Task: estimate the LAK on r²SCAN geometries result for a Zn atom (bonded to 4 O; 3.62 Å from the defect) at interstitial H (charge -1; as H on metal; nearest metals Zn at 1.6 Å, Zn at 1.8 Å, Zn at 2.6 Å, Ga at 2.9 Å and Zn at 3.2 Å) in amorphous GaZnO_x (Ga/Zn = 1/5) (remark: such values missed their lab check; a learned potential made the glass; usually not the lowest form at this charge; the sign means little, as η is near 1).
Answer: QCC C_Q for Zn-67 -24.0 MHz

Task: estimate the CCSD(T) with measured sublimation enthalpies result for the reaction RuCl2(CO)3(g) + 2/3 SiH3CH3(g) → Ru(s) + 2/3 SiCl3CH3(g) + 3 CO(g) + H2(g).
Answer: enthalpy change of the reaction at 298 K -0.83 eV

Q: What does optB88-vdW//rev-vdW-DF2 give for the surface reaction NH2(ads) + O(ads) → NH(ads) + OH(ads) on Al/Rh-terminated RhAl(110) (remark: not checked against measurements)?
A: The reaction energy at infinite separation of the adsorbed species is 0.18 eV.

Task: estimate the HSE06 result for an iron-on-silicon substitution in alpha-quartz SiO2 (charge -1, spin 5/2, about C2 symmetry, nucleus: Fe with 4 O at 1.83 to 1.84 Å, part of the defect and with the most spin) (remark: transition-metal guests' couplings missed their lab check; the orbital term is left out, and may be large).
Answer: isotropic hyperfine constant a of iron-57 -19.6 MHz and b(⁵⁷Fe) in A∥ = a + 2b -0.07 MHz

Q: What does r2SCAN give for Al at the coincidence interface of Ru(0001) with N-terminated TiN(111) (one solute atom per 1.01 nm², matched at 16:13 surface cells, rotated by 13.9°, TiN strained by 0.3% and 0.3%) (remark: this method missed its lab check; an idealized interface, with no sites tried inside the TiN)?
A: The ΔW_sep per solute atom (Rice-Wang), solute on the TiN fracture surface, negative for embrittlement is -0.42 eV and the segregation-induced change in W_sep per unit area (solute staying on the TiN fracture surface) is -0.07 J/m^2.

Q: What does r2SCAN give for an O atom (bonded to 1 Ga and 3 Zn; to 1 Ga and 2 Zn without the defect; 2.98 Å from the defect) at interstitial H (charge -1; as a hydroxyl; nearest metals Zn at 2.3 Å, In at 2.6 Å, Zn at 2.9 Å, In at 2.9 Å and Ga at 2.9 Å) in reduced-density amorphous InGaZnO4 (ρ = 5.53 g cm⁻³) (remark: not checked against measurements; a learned potential made the glass; metals trap two of the electrons, and in HSE06 such forms are almost never as stable as charge +1; without the cell's charged background, about 0.2 eV higher per unit of positive charge; with the core hole its sign may differ)?
A: The initial-state O 1s core-level binding energy shift relative to the O average in the defect-free film is 0.20 eV and the initial-state contribution to the O 1s binding energy shift, referenced to the same atom with no defect present is 0.63 eV.

Task: estimate the scalar-relativistic r²SCAN result for an isolated pair of neutral Rh and In atoms (lowest electronic state found, relative to the separate atoms) (remark: not checked against measurements).
Answer: interaction energy at a separation of 0.8 Å 603.2 eV, interaction energy at a separation of 0.9 Å 374.2 eV, interaction energy at a separation of 1 Å 240.6 eV, interaction energy at a separation of 1.1 Å 156.5 eV, interaction energy at a separation of 1.2 Å 102.1 eV and interaction energy at a separation of 1.3 Å 66.03 eV

Task: estimate the r2SCAN result for an O vacancy (charge +1; the missing O was bonded to 4 In; nearest metals In at 1.9 Å, In at 2.2 Å, In at 2.3 Å, In at 2.6 Å and In at 3.6 Å) in amorphous In2O3 (remark: not checked against measurements; a learned potential made the glass; it may ionize in a larger cell; this form is never the stable one in HSE06).
Answer: square root of the second central moment of the full EPR spectrum due to In, Ga and H hyperfine interactions 225.8 mT, second-moment width √M_2 of the full In, Ga and H ESR hyperfine envelope omitting the nucleus with the largest share of M_2 87.2 mT and spin-density participation ratio normalised to a cell of about 180 atoms 0.077

Q: What does RPBE give for the jump of one host Pd atom into a neighboring Pd vacancy in PdAl in P213 (d = 3 Å, Δ(x, y, z) = (0.2, -0.3, 0.5) in fractional coordinates) (remark: not checked against measurements)?
A: The migration energy E_m is 1.74 eV.

Task: estimate the r2SCAN result for a Zn atom (bonded to 4 O; 3.77 Å from the defect) at an O vacancy (charge +2; the missing O was bonded to 1 Ga and 3 Zn; nearest metals Ga at 2.5 Å, Zn at 2.6 Å, Zn at 2.7 Å, Zn at 2.8 Å and Ga at 3.6 Å) in amorphous Ga-Zn oxide (Ga:Zn = 1:1) (remark: not checked against measurements; a learned potential made the glass; includes a lasting rearrangement of the glass; without the cell's charged background, about 0.2 eV higher per unit of positive charge; with the core hole its sign may differ).
Answer: initial-state Zn 1s core-level binding energy shift relative to the Zn average in the defect-free film 0.28 eV and initial-state contribution to the Zn 1s binding energy shift, referenced to the same atom with no defect present 0.16 eV

Task: estimate the optB88-vdW//rev-vdW-DF2 result for Al(acac)I2 adsorbed on Al-terminated θ-CuAl2(001) (acac: acetylacetonate) (remark: the same calculation in rev-vdW-DF2 missed its lab check; an adsorbate has partly split).
Answer: adsorption energy ΔE_ads (exothermic negative) -2.47 eV and formation energy (reference states: Al(s), CH4(g), H2O(g), HI(g), H2(g)) -1.45 eV

Task: estimate the ωB97M-V//PBE0-D3(BJ) result for the gas-phase reaction CrO2(NEtMe)2 → CrO2(NEtMe) + NEtMe (remark: not checked against measurements; unsure, as CCSD(T) disagrees).
Answer: bond dissociation enthalpy, ΔH_298 205.3 kJ mol⁻¹, ΔG (298 K, 1 bar) 145 kJ mol⁻¹, ΔG (500 K, 1 bar) 103 kJ mol⁻¹ and ΔG (700 K, 1 bar) 61 kJ mol⁻¹

Q: What does r²SCAN+rVV10//rev-vdW-DF2 give for CH3CH* → CH3* + CH* on Rh(211) (remark: the same calculation in rev-vdW-DF2 missed its lab check; the slab's lower magnetic state isn't used)?
A: The activation energy (E_a) relative to the adsorbed reactant state is 0.85 eV.

Q: What does LAK on r²SCAN geometries give for a Ga atom (bonded to 4 O; 3.50 Å from the defect) at an O vacancy holding two H (charge 0; as two H on metals; the missing O was bonded to 1 Ga and 3 Zn; nearest metals Ga at 1.8 Å, Zn at 2.0 Å, Zn at 2.2 Å, Zn at 2.2 Å and Ga at 3.0 Å) in amorphous phase of In-Ga-Zn-O with 1:3:2 cation stoichiometry (remark: such values missed their lab check; a learned potential made the glass)?
A: The C_Q(⁷¹Ga) is -14.0 MHz.

Task: estimate the HSE06 result for interstitial N next to interstitial N in 4H-SiC in P63mc (4H polytype, charge -1, spin 1/2, about C1 symmetry, nucleus: Si with 4 C at 1.84 to 1.89 Å, 2.52 Å from the atom with the most spin) (remark: this charge is never the stable one).
Answer: Voronoi spin population of the atom 0.041 electrons, s-orbital spin population in the atom's PAW sphere 0.010 electrons, PAW-sphere p spin population of the atom 0.026 electrons and atomic d spin population ρ_d (PAW sphere) 0.003 electrons

Q: What does LAK + Boltzmann transport with a constant mean free path give for YReB4 in Pbam (relaxed using the r2SCAN functional, c the shortest axis and b the longest) (remark: the same calculation in r2SCAN missed its lab check; the mean Hall coefficient's sign depends on the scattering that is assumed)?
A: The normal Hall coefficient at 295 K (low field along a, negative for n-type conduction) is -0.948 ×10⁻¹⁰ m³/C, the ordinary R_H at 295 K (H ∥ b, low-field limit, negative if electron-like) is -1.65 ×10⁻¹⁰ m³/C, the weak-field ordinary Hall constant at 295 K for a c-axis field (positive if hole-like) is -4.64 ×10⁻¹⁰ m³/C and the orientation-averaged normal Hall coefficient at 295 K (low field, negative for n-type conduction) is -2.41 ×10⁻¹⁰ m³/C.

Q: What does harmonic transition-state theory on r²SCAN+rVV10//rev-vdW-DF2 give for the reaction Mo((CH3)3CN)2(N(CH3)2)2(NH3)* → Mo((CH3)3CN)2(HN(CH3)2)(N(CH3)2)(NH2)* on Mo/N-terminated β-Mo2N(001) (remark: the same calculation in rev-vdW-DF2 missed its lab check on barriers; the program warned about an electronic state; only an estimate, as no saddle converged; further bonds break past the saddle)?
A: The log10(k_f/s⁻¹) at 200 °C is 1.8, the log10(k_f/s⁻¹) at 300 °C is 3.8, the log10(k_f/s⁻¹) at 400 °C is 5.1 and the base-10 logarithm of the reverse reaction rate constant in s⁻¹ at 300 °C is 3.7.

Task: estimate the LAK on r²SCAN geometries result for an In atom (bonded to 6 O; 3.58 Å from the defect) at an O vacancy (charge 0; the missing O was bonded to 3 In; nearest metals In at 1.8 Å, In at 1.9 Å, In at 2.7 Å, Zn at 3.0 Å and Zn at 3.3 Å) in amorphous In-Zn oxide (In:Zn = 1:1) (remark: such values missed their lab check, which had only other elements; a learned potential made the glass).
Answer: ¹¹⁵In quadrupole coupling C_Q (eQV_zz/h) -174 MHz

Task: estimate the r²SCAN-D4//ωB97X-D3(BJ) result for the gas-phase dissociation PhNMe2 → C8H10N (SMILES [CH2]N(C)c1ccccc1) + H (parent molecule: N,N-dimethylaniline) (remark: not checked against measurements).
Answer: D_0 3.61 eV

Q: What does scalar-relativistic r²SCAN give for the strontium–tin neutral-atom pair in isolation (most stable electronic state found within the spin-unrestricted approach)?
A: The difference between the numbers of majority- and minority-spin electrons at 0.3 Å is 4, the difference between the numbers of majority- and minority-spin electrons at 0.35 Å is 4, the difference between the numbers of majority- and minority-spin electrons at 0.4 Å is 2, the difference between the numbers of majority- and minority-spin electrons at 0.45 Å is 4, the difference between the numbers of majority- and minority-spin electrons at 0.5 Å is 4 and the difference between the numbers of majority- and minority-spin electrons at 0.6 Å is 4.

Task: estimate the r²SCAN+rVV10 result for C2H4 on am-Al2O3 with a surface OH concentration of 7.2×10¹⁴ cm⁻² (molecular adsorbate, areal density 0.90 nm⁻²) (remark: not checked against measurements; one small patch, and a learned potential made the glass; the surface is metastable, as it has a lower form).
Answer: adsorbate binding energy E_b (more negative = stronger binding) -0.46 eV

Task: estimate the r²SCAN-D4//ωB97X-D3(BJ) result for the gas-phase dissociation RuOBr3 → RuBr3 + O (remark: not checked against measurements).
Answer: D_0 4.58 eV

Q: What does B2GP-PLYP-D3(BJ)//ωB97X-D3(BJ) give for the gas-phase ion-pair formation e⁻ + GaOI → GaO⁺ + I⁻ + e⁻ (remark: not checked against measurements)?
A: The minimum energy thermochemically required for the reaction at 0 K is 9.75 eV.

Q: What does LC-ωPBE-D3(BJ)/SMD//B3LYP-D4 with no outer waters give for the aqueous conversion of [Ce(C2HO4)(H2O)7]²⁺ (capped square antiprismatic, doublet, ligand bound by 2 carboxyl O, protonated at carboxyl O) to [Ce(C2HO4)(H2O)8]²⁺ (tricapped trigonal prismatic, doublet, ligand bound by 1 carboxyl O, protonated at carboxyl O) (balanced by liquid water; ligand, in any protonation state: oxalate) (remark: not checked against measurements)?
A: The Gibbs energy change under standard-state conditions at 25 °C is 14.9 kJ mol⁻¹.

Task: estimate the r²SCAN+rVV10 result for the reaction Si-C + H2O → Si-OH + H-C of one molecule with one Si-C bond in amorphous SiBCN with 8% H (modelled as Si28B24N54C8H10) (at one 1.9 Å bond picked as typical, with the attacked Si bonded to 2 N and 2 C, and the leaving C to 2 B and 2 Si at angles of 95°, 115° and 130° to the bond, with the molecule beside it, before it reacts) (remark: the glass is a bond-switching model).
Answer: leaving-group distance d(Si–C_lg) at the attacked Si 1.89 Å, separation between the Si under attack and the incoming molecule's O 3.82 Å, d(O_molecule–H_transferred) 0.98 Å and distance between the leaving-group carbon and the transferring hydrogen 4.36 Å

Q: What does r2SCAN give for interstitial H near the interface of SiO2 on Si0.75Ge0.25(001) strained to Si (2.0 Å into the amorphous SiO2 from interface 2, bonded to 1 O at charge +1, bonded to 1 H at charge -1, Fermi level at the VBM of Si0.75Ge0.25, against H2 molecules) (remark: one site in one model; the defect moves or rebonds away from this site; not checked against measurements)?
A: The formation energy (q = 0) is 1.29 eV.

Task: estimate the r²SCAN+rVV10 result for the reaction O(surface) + 2 HF(g) → 2 F(surface) + H2O(g) on rearranged fluorinated m-HfO2(-111) with surface F, after 3.1 O/nm² are each replaced by 2 F (1.31 nm² surface cell) (remark: not checked against measurements; a rebuilt layer, which a real surface needn't reach).
Answer: average reaction energy from zero to this coverage -1.38 eV and mean reaction energy between 2.3 nm⁻² and this coverage -1.23 eV

Q: What does rev-vdW-DF2 give for substitutional Ru (Si site, 4.2 Å deep) in Si-terminated RhSi(011) (MnP prototype) (indexed with b < a < c) (remark: this method missed its lab check on pure metals)?
A: The substitution energy of Ru for Si relative to bulk Ru and bulk Si is 3.96 eV.

Q: What does ωB97X-D3(BJ) give for the reactant complex of the gas-phase protolysis TiBr4 + (CH3)2NNH2 → Ti(CH3N(CH3)NH)Br3 + HBr (singlet)?
A: The Ti–Br distance (bond broken in the reaction) is 2.44 Å, the Mayer bond order of the reaction's scissile Ti–Br bond is 0.97, the H–N distance (bond broken in the reaction) is 1.01 Å, the Mayer bond order of the reaction's scissile H–N bond is 0.93, the d(Ti–N) for the bond formed by the reaction is 2.19 Å and the Ti-N Mayer bond order (bond formed by the reaction) is 0.84.

Q: What does RPBE//rev-vdW-DF2 give for the reaction MoOCl4* → MoOCl3* + Cl* on Si-terminated tetragonal MoSi2(112) precovered with 12.1 O per nm² (1.24 nm² cell) (remark: the surface itself rearranges; it may split as it lands; the layer has a lower arrangement that the search missed; may include a further rebuilding of the surface; the products may have a lower form, or attract; the top lies below the separated reactants or products)?
A: The transition-state energy relative to the separately adsorbed products is -0.24 eV.

Task: estimate the r²SCAN-D4//ωB97X-D3(BJ) result for the gas-phase ion-pair formation e⁻ + MgCl(OEt) → MgCl⁻ + OEt⁺ (rearranged) + e⁻ (remark: not checked against measurements).
Answer: minimum energy thermochemically required for the reaction at 0 K 8.80 eV

Q: What does r²SCAN+rVV10 on rescaled PBEsol geometries give for adsorbed atomic H on the (111) surface of Pt in Fm-3m (hcp-hollow adsorption of H midway between close-packed steps (type B, triangular microfacet), 3-fold coordinated by terrace Pt, H–H spacing 8.3 Å in the step direction, unreconstructed vicinal (332) with 12.8 Å terraces) (remark: not checked against measurements)?
A: The E − E(most stable terrace site) is 0.15 eV.